Calculated properties

| Crystal | Symmetry | Case | Method | Volume per atom [Å³/atom] |
|---|---|---|---|---|
| tetragonal Y2Cu4As5 | I4/mmm, No. 139 | +1.6% [110] uniaxial strain | hybrid DFT (HSE06) | 18 |
| tetragonal CaHfPb2O6 | P4mm, No. 99 | - | hybrid DFT (HSE06) | 15 |
| tetragonal Mn2Pt2PdNi | P4mm, No. 99 | - | PET-OMat-S (machine-learned potential) | 14 |
| trigonal PbSn2Te3 | P-3m1, No. 164 | - | vdW-DF2 | 39 |